- initially clean Si(111)-(2×2) adatom–rest-atom surface after adsorption of 7.8 I atoms per nm², in-plane supercell area: 1.53 nm2: HSE06//r2SCAN+rVV10 (remark: a rebuilt layer, which a real surface needn't reach; r2SCAN+rVV10 missed its lab check on level shifts) highest occupied level of the slab's upper half (relative to vacuum) -5.51 eV, lowest unoccupied level of the slab's upper half (relative to vacuum) -4.04 eV
- monoclinic ZrO2 (P21/c), Ca on Zr's site next to interstitial H, charge -1, atom: Ca with 1 H at 2.19 Å and 7 O at 2.25 to 2.38 Å, part of the defect: PBEsol ΔSCF on r2SCAN geometries (remark: such values missed their lab check, which had only other elements) core-level Ca 2p binding-energy shift (relative to Ca on Zr's site at charge -2) 0.31 eV
- adsorbed HCp on the (110) surface of RuAl terminated by both aluminum and ruthenium: detailed balance with unit sticking on optB88-vdW//rev-vdW-DF2 (remark: the same calculation in rev-vdW-DF2 missed its lab check on binding energies) log10 of the desorption rate constant in s⁻¹ (200 °C) -2.2, log10 of the desorption rate constant in s⁻¹ (300 °C) 1.3, log10 of the desorption rate constant in s⁻¹ (400 °C) 3.7
- SiCl on Si-precovered (15.3 nm⁻²) Ni-terminated δ-Ni₂Si(100), b<a<c, periodic surface cell of 1.05 square nanometres: optB88-vdW//rev-vdW-DF2 (remark: the same calculation in rev-vdW-DF2 missed its lab check on clean surfaces; the surface itself rearranges) formation energy (against SiH4(g), HCl(g) and H2(g)) -1.12 eV, change in adsorption energy from the clean surface (positive if weaker) 0.54 eV
- amorphous multicomponent oxide with In, Ga and Zn cations in a mole ratio of 2:1:1, O atom (of a hydroxyl; neighbours Zn at 2.00 Å (which has 5 O), In at 2.18 Å (6 O), In at 2.25 Å (6 O); H at 1.007 Å; 1.01 Å from the defect) at interstitial H (charge +1; as a hydroxyl; nearest metals Ga at 2.4 Å, In at 2.5 Å, Zn at 2.6 Å, In at 2.6 Å and Zn at 3.0 Å): LAK with a full core hole on r2SCAN geometries (remark: such values missed their lab check; a learned potential made the glass) shift of the onset of the O K-edge absorption (relative to the same atom without the defect) 1.79 eV, shift of the centroid of the O K-edge absorption (relative to the same atom without the defect) 1.21 eV
- bare (001) surface of C54-TiSi₂, surface Si atom (bonded to 2 Si and 4 Ti, and to Si of the adsorbate; 0.1 Å above the adsorbate-free surface's top heavy atom; one of 2 alike) beside reacted SiH3Cl (split into SiH3 (on Si and Ti) and Cl (on Ti)), surface concentration Γ = 0.64 nm⁻²: PBEsol ΔSCF on r2SCAN+rVV10 geometries (remark: its lab check passed, but had no case like this; the thin slab distorts; the surface is metastable, as it has a lower form; other products may be lower) core-level Si 2p3/2 binding energy (from the Fermi level, calibrated to one measured line) 99.34 eV, core-level Si 2p3/2 binding-energy shift (relative to the substrate's own line) 0.18 eV
- Ru(CO)₃ + HF → RuHF(CO)₃ (gas phase, oxidative addition): transition-state theory with Eckart tunneling on PW6B95-D3(BJ)//ωB97X-D3(BJ) (remark: the same calculation in ωB97M-V missed its lab check on rates; overstated, as the saddle lies below the reactants; may be far slower at low pressure) log10 of the rate constant in cm³ molecule⁻¹ s⁻¹ (100 °C, high-pressure limit) -12.5, log10 of the rate constant in cm³ molecule⁻¹ s⁻¹ (200 °C, high-pressure limit) -12.7, log10 of the rate constant in cm³ molecule⁻¹ s⁻¹ (300 °C, high-pressure limit) -12.7, log10 of the rate constant in cm³ molecule⁻¹ s⁻¹ (400 °C, high-pressure limit) -12.7
- a shorted capacitor of wurtzite Al0.67Sc0.33N (0001) between Ru(0001) electrodes, 8 cation planes thick, ordered alloy with zigzag chains of the rarer cation, hcp Ru strained to fit the film, abrupt single-domain model, polarized from bottom to top, with one N moved from the film's outermost layer into the electrode at the top interface, one per 83 Å², neutral cell: r2SCAN+rVV10 (remark: not checked against measurements) energy to move that N into the electrode 3.16 eV, number of electrons that the defect gives the bottom electrode's own atoms (Bader) 0.06, number of electrons that the defect gives the top electrode's own atoms (Bader) 0.40, Bader charge of the moved N -0.98 e, depth of the moved N past the electrode's first metal plane 0.59 Å
- an O vacancy with Mg in place of Hf beside it near the interface of monoclinic HfO2(001) on amorphous SiO2, 0.2 Å into the monoclinic HfO2 from interface 1: HSE06 (remark: one site in one model) net spin moment (charge state +1) 1 μB, largest Hirshfeld spin of one atom, on O (charge state +1) 0.82 μB
- N₂O* → N₂* + O* on Ru(0001) with 3.1 Me-amd per nm², 1.59 nm² cell, Me-amd: N,N'-dimethylacetamidinate: RPBE//rev-vdW-DF2 (remark: the saddle has no imaginary mode on a rigid slab; the saddle is mainly another motion than the bond's breaking; the reactant is unbound in this method, so this means little) activation barrier from the adsorbed reactant 0.00 eV
- clean TiN(100), C atom (in C6H14N; bonded to H, N and 2 C; one of 2 alike) of the adsorbed product of the step SiH3(NiPr2) → SiH3* + NiPr2*, surface concentration Γ = 0.86 nm⁻²: r2SCAN+rVV10 (remark: the product may have lower forms) bond length C-H 1.10 Å, bond length C-N 1.47 Å, bond length C-C 1.53 Å, height above the adsorbate-free surface's top heavy atom 3.1 Å
- diffusion of Si along the Mo(110)–TiN(111) coincidence boundary, TiN being Ti-terminated, domain-matched at 14:13 surface unit cells, 0.8° twist, TiN carrying strains of 0.2% and -2.7%: r2SCAN (remark: this method missed its lab check; an idealized interface) energy of the substitutional Si above the most stable state of Si there 0.00 eV, energy of the pair of substitutional Si and a vacancy on Mo sites above the most stable state of Si there 2.60 eV, energy of the Si interstitial or interstitialcy above the most stable state of Si there 2.61 eV
- CuAu-I ordered InGaAs₂ (P-4m2, no. 115), Au atom occupying a Ga lattice site (Au_{Ga}), μ_tot(q = 0) = 0 μB, μ_tot(q = -1) = 1 μB: HISS (remark: the spin is unsure; such values missed their lab check) emission width at 0 K (electron capture at charge 0) 0.09 eV, emission width at 0 K (hole capture at charge -1) 0.09 eV
- zinc-blende SiGe (F-43m), Mn on Si's site, an ordered alloy, charge +1, spin 1, about Td symmetry: HSE06 (remark: may be spin-contaminated) net spin on all the Ge atoms -1.55 electrons, net spin on all the Mn atoms 4.19 electrons, net spin on all the Si atoms -0.64 electrons
- Si₂₈B₆P₄O₇₅ glass (a borophosphosilicate with Si, B and P in the atomic proportions 14:3:2), reaction P-O + HBr → P-Br + H-O of one molecule with one P-O bond, at one 1.56 Å bond picked for a low transition state, with the attacked P bonded to 4 O, and the leaving O to 1 B and 1 P at an angle of 110° to the bond, at the transition state: r2SCAN+rVV10 (remark: the glass is a bond-switching model; other bonds change too; the highest of 3 saddles; a higher saddle may lie on the way) distance from the attacked P to the leaving O 2.16 Å, distance from the attacked P to the molecule's Br 2.19 Å, distance from the molecule's Br to the transferred H 3.28 Å, distance from the leaving O to the transferred H 0.97 Å
- cubic GaAs (F-43m, no. 216), Mn_Ga at the Ga core of the Frank partial bounding an intrinsic stacking fault, b = 1/3⟨111⟩, line direction ⟨110⟩, stacking fault on (111), lowest-energy core structure found, one defect per 16.0 Å of dislocation line: r2SCAN (remark: this method missed its lab check in Si) binding energy to the dislocation (positive if they attract, charge 0) 0.69 eV
- bare Ag(111), ordered monolayer of the phosphonic acid C11H25O4P (R-PO(OH)2 → RPO3H* + ½ H2, R = 11-hydroxyundecyl), 3.97 molecules per nm², 2 per cell: optB88-vdW on rev-vdW-DF2 geometries (remark: not checked against measurements) reaction energy per molecule (from the uncoated surface and the gas, negative if favourable) -2.57 eV
- a shorted capacitor of polar (Pca21) HfO2 (001) between Mo(110) electrodes, 8 cation planes thick, bcc Mo strained to fit the film, abrupt single-domain model, polarization counted from cubic fluorite, with 1 O added for each outermost cation at its top interface, polarized toward the top interface: TASK on r2SCAN+rVV10 geometries (remark: not checked against measurements) shift of the top interface's electron barrier from the stoichiometric interface's -0.48 eV
- aqueous oxidation of the Si-H bond of Si(CH3)3-H (a cluster model of hydrogen-rich SiC or SiCO) by HO2⁻, microsolvated by 3 additional H2O, c(etchant) = 1 mol/L, oxidation in multiple steps: r2SCAN-D4/SMD//B3LYP-D4 (remark: this method missed its lab check; the change with temperature is unreliable) log10 of the Eyring rate per bond in s⁻¹ (80 °C, 1 mol/L of etchant) -3.5
- cubic HfC (Fm-3m, no. 225), Ga atom occupying a Hf lattice site (Ga_{Hf}), chemical-potential range limited by precipitation of the pure elements or by vacancies forming spontaneously, without other compounds as competing phases: r2SCAN (remark: not checked against measurements) solution energy (Hf-rich, Ga from bulk Ga) 5.20 eV, solution energy (C-rich, Ga from bulk Ga) 3.76 eV
- interstitial H in amorphous In-Si oxide (In:Si = 14:1), 152-atom sample no. 2, Fermi level at the conduction band minimum, against ½H2: DD-PBE0 (remark: a learned potential made the glass; the activation energy is too high, to judge by measurements on In-Ga-Zn oxides) lowest formation energy plus long-range migration barrier (charge +1) 0.11 eV
- monoclinic Ga₂O₃, Ag atom occupying a Ga lattice site (Ag_{Ga}), charge -1, spin 1/2, on the Ga site with 6 O at a mean 2.00 Å, about C1 symmetry, nucleus: O with 2 Ga at 1.80 Å and 1 Ag at 2.08 Å, 2.08 Å from the atom with the most spin: HSE06 net p spin on the atom (in its PAW sphere) 0.078 electrons
- amorphous In-Ga oxide (In:Ga = 3:1), H on metal at an O vacancy holding two H (charge +2): LAK on r2SCAN geometries (remark: such values missed their lab check, which had only other elements; a learned potential made the glass; some sites include a lasting rearrangement of the glass) size of the quadrupole coupling C_Q of ²H (mean over 8 sites) 0.058 MHz, size of the quadrupole coupling C_Q of ²H (lowest of 8 sites) 0.022 MHz, size of the quadrupole coupling C_Q of ²H (highest of 8 sites) 0.103 MHz, scatter (1σ) of the size of the quadrupole coupling C_Q of ²H (over 8 sites) 0.031 MHz
- solid Pd(C7H5O2)2 (C7H5O2 has SMILES O=c1cccccc1[O-]), molecular solid crystallizing in P21/c, primitive cell containing 4 formula units: r2SCAN+rVV10//rev-vdW-DF2 (remark: the same calculation in rev-vdW-DF2 missed its lab check on differences between like compounds; melting and decomposition are ignored) log10 of the vapor pressure in Pa (25 °C) -11.9, log10 of the vapor pressure in Pa (225 °C) -0.6, log10 of the vapor pressure in Pa (275 °C) 0.9, log10 of the vapor pressure in Pa (325 °C) 2.2, sublimation temperature at a vapor pressure of 1 Torr 595 K
- clean Si(001)-2×1, strained by +3.0% in its plane, reaction Bi (second layer) + Si (top layer) → Bi (top layer) + Si (second layer) (direct exchange between the top two layers; the two bonded atoms swap places directly, with no adatom or vacancy to help), 2.51 nm² cell: rev-vdW-DF2//r2SCAN+rVV10 (remark: not checked against measurements; a bare dimer is flat rather than buckled in some state; on this stretched face a flat dimer may be lower) reaction energy (to the product, at the best site found) -1.26 eV
- HfO2 (Pca21), Si on Hf's site next to Si on Hf's site, charge -1, spin 1/2, about C1 symmetry, nucleus: O with 1 Si at 1.65 Å and 2 Hf at 2.19 to 2.21 Å, 1.65 Å from the atom with the most spin: DD-PBE0 on HSE06 geometries (remark: this charge is never the stable one; the electron may be partly the host's own) isotropic ¹⁷O hyperfine coupling a -70.9 MHz, axial ¹⁷O hyperfine coupling b (A∥ = a + 2b) -12.0 MHz, quadrupole coupling eQVzz/h of ¹⁷O 3.27 MHz, net spin on the atom (in its Voronoi cell) 0.073 electrons
- one Cd atom on free-standing pristine monolayer 1T-HfS2: r2SCAN+rVV10 (remark: this method missed its lab check) binding energy (at its deepest site, against the free atom, positive if bound) 0.24 eV, energy relative to bulk Cd (at its deepest site) 1.09 eV
- am-In₂O₃, O atom (bonded to 4 In; 2.59 Å from the defect) at an O vacancy (charge 0; the missing O was bonded to 4 In; nearest metals In at 1.7 Å, In at 2.0 Å, In at 2.3 Å, In at 2.7 Å and In at 3.4 Å): HSE06 on r2SCAN geometries (remark: such values missed their lab check; a learned potential made the glass) quadrupole coupling C_Q of ¹⁷O 4.41 MHz
- reaction Rh(C2H4)2(acac)* → Rh(C2H4)(acac)* + C2H4* on Rh(111) precovered with 10.2 O per nm², 1.57 nm² cell, acac: acetylacetonate: harmonic transition-state theory on r2SCAN+rVV10//rev-vdW-DF2 (remark: the same calculation in rev-vdW-DF2 missed its lab check on clean surfaces' barriers; the energy of spin polarization is rev-vdW-DF2's; includes a transfer of charge that depends on the cell, and is probably overstated; the slab's lower magnetic state isn't used; may be too fast, as any rise to the separated fragments isn't counted) log10 of the forward rate constant in s⁻¹ (200 °C) 4.3, log10 of the forward rate constant in s⁻¹ (300 °C) 6.4, log10 of the forward rate constant in s⁻¹ (400 °C) 7.9
- wurtzite ZnO, N atom occupying an O lattice site next to a Zn self-interstitial (N_{O}–Znᵢ), charge state +1, C1 symmetry: HSE06 at r2SCAN's lattice mean distance from N to 3 Zn neighbours (for the defect's N) 1.957 Å
- intermediate of the Sn(OH)F₂-OSn(OH)₃ + HCl reaction (SnO₂ cluster model, Sn–O cleavage, in water), 3 further explicit waters, etchant at 1 mol/L, its parts already together, a path on which the metal first binds the new group; at this point: with the bond whole and a new group other than water on the metal: B3LYP-D4/C-PCM Sn-O distance (bond to the leaving group) 2.117 Å, Sn-Cl distance (new bond) 2.411 Å, angle between the new bond and the bond to the leaving group 93 degrees
- AlAs (F-43m) with Te on 3.12% of the As sites (6.8×10²⁰ cm⁻³), periodic array of neutral dopants, at the undoped r2SCAN lattice, no spin-orbit coupling: HSE06 on r2SCAN geometries (remark: not checked against measurements) shift of the valence band edge on doping (aligned at the host's cores) -0.048 eV, spectral weight kept by the valence band edge 100 %, share of the valence band edge on Te 2.8 %, shift of the conduction band edge on doping (aligned at the host's cores) -0.071 eV, spectral weight kept by the conduction band edge 100 %, share of the conduction band edge on Te 2.7 %